SCAN+rVV10 predicts that CaCu2P2 in P-3m1 has a calculated Eg of 0.00 eV. HSE06 hybrid DFT predicts that CaMg2Sb2 in P-3m1 (+1.5% uniaxial strain along [11-20], other dimensions held) has a calculated direct band gap of 1.931 eV.